{"formula": "Au3AgIn", "sg": "P3m1", "case": "neutral Ag vacancy, 30-atom cell, from the pure elements", "xc": "LDA", "defect formation energy [eV]": 0.71}
{"formula": "ordered Ge0.125Si0.875", "sg": "C2/m, no. 12", "case": "point defect Ge_{Si} (q = 0) (site 1 of 7), germanium-rich, 32 atoms/cell", "xc": "LDA", "remark": "doubtful: it includes the strain energy of another functional's geometry", "defect formation energy [eV]": 0.03}
{"formula": "rock-salt PbSe", "sg": "Fm-3m", "case": "neutral F interstitial, 32-atom cell, Pb-rich", "xc": "PBE", "defect formation energy [eV]": -1.74}
{"formula": "scandium orthoaluminate", "sg": "R32, no. 155", "case": "point defect V_{Al} (q = 0), 40-atom cell, chemical potentials of the pure elements", "xc": "r²SCAN", "defect formation energy [eV]": 12.65}
{"formula": "intermetallic Ti2Al5", "sg": "R-3m, no. 166", "case": "point defect Al_{Ti} (q = 0), titanium-rich, 28 atoms/cell", "xc": "optB88-vdW", "remark": "doubtful: it includes the strain energy of another functional's geometry", "defect formation energy [eV]": -0.61}
{"formula": "Sc3InN4", "sg": "C2/m", "case": "neutral Sc vacancy (site 2 of 4), 32-atom cell, from the pure elements", "xc": "SevenNet-l3i5 (machine-learned potential)", "defect formation energy [eV]": 7.08}
{"formula": "ordered Sb2Se0.5Te2.5", "sg": "P-1, no. 2", "case": "point defect H_{i} (q = 0), 30-atom cell, chemical potentials of the pure elements", "xc": "rev-vdW-DF2", "defect formation energy [eV]": 1.16}
{"formula": "ordered Ta0.4Nb0.6N", "sg": "P-6m2, no. 187", "case": "point defect V_{Nb} (q = 0) (site 2 of 2), 40-atom cell, chemical potentials of the pure elements", "xc": "r²SCAN", "defect formation energy [eV]": 3.96}